Task: estimate the vdW-DF-cx result for Co5IrSc6 (space group Cmmm).
Answer: density of states within about 0.4 eV of the Fermi energy 0.554 states/eV per atom, degree of spin polarisation around EF 4.78 % and maximum site-projected spin moment 0.269 μ_B